Compound	Symmetry	System	Functional	D(E) averaged from about 0.4 eV below to about 0.4 eV above E_F [states/eV per atom]
Zr₄AlC₃	P6₃/mmc, No. 194	neutral interstitial carbon, 48-atom supercell	DFT-PBEsol	0.270
Sr₂CaPt₇Al₂	R-3m, No. 166	substitutional lead impurity at the aluminum site, with 25% lead	DFT (r2SCAN)	0.387